Calculated properties

Formula	Space group	Method	Result
LuCoC	P21/c	PBEsol+DMFT at 600 K with a fixed double counting, paramagnetic	PM-state E_gap (DMFT) 0.0 eV; DMFT quasiparticle mass enhancement m*/m_b 1.20; DMFT Sommerfeld coefficient per mole of formula units 5.4 mJ/(mol K²); largest DMFT instantaneous local moment m_inst along the spin quantisation axis 1.43 μ_B; maximum persistent local moment μ_loc (one Cartesian component, paramagnetic DMFT) 0.10 μ_B
Pd2Ir2S5	Pna21	r2SCAN+rVV10	net magnetization 0.00 μB/atom